HSE06 + spin-orbit coupling predicts that electrons in In2Te3 (I4_1md, no. 109) has a thermoelectric power (TEP) at 300 K with doping of 1e+18 per cubic centimetre of -504 μV/K, a thermoelectric power (TEP) at 300 K with doping of 1e+19 per cubic centimetre of -308 μV/K, a thermoelectric power (TEP) at 300 K with doping of 1e+20 per cubic centimetre of -135 μV/K and a thermoelectric power (TEP) at 300 K with doping of 1e+21 per cubic centimetre of -38 μV/K.
r²SCAN + spin-orbit coupling gives holes in SrBiO3 (P2_1/c, no. 14) (remark: The undoped crystal's own electrons and holes change the coefficient by 10 μV/K or more up to 10¹⁸ per cm³ at 600 K and up to 10¹⁹ at 900 K, and the second set's often at heavier doping and lower temperature too. Those values, of which some even have their sign reversed, hang on the gap, and on giving electrons and holes the same relaxation time. r2SCAN usually makes a gap too narrow. HSE06 gives these bands a gap of 1.06 eV) a peak τ-scaled power factor σS²/τ at 300 K of 22 ×10¹⁰ W/(m K² s), a peak τ-scaled power factor σS²/τ at 600 K of 44 ×10¹⁰ W/(m K² s) and a peak τ-scaled power factor σS²/τ at 900 K of 56 ×10¹⁰ W/(m K² s).